crystal & symmetry & system & method & frequency ω at which the normalized cumulative κL reaches 50% [cm^-1] & frequency ω at which the normalized cumulative κL reaches 90% [cm^-1] \\
\hline
Ca2BiGaO6 & P21/c & calculated at 600 K & DFT (r2SCAN) & 64 & 272 \\
calcite-type AlBO3 & - & calculated at 600 K & DFT (r2SCAN) & 222 & 401 \\
CaZr(BO3)2 & R-3 & calculated at 600 K & DFT (r2SCAN) & 84 & 228 \\
Sr2BN2F & Pnma & calculated at 300 K & DFT (r2SCAN) & 52 & 136 \\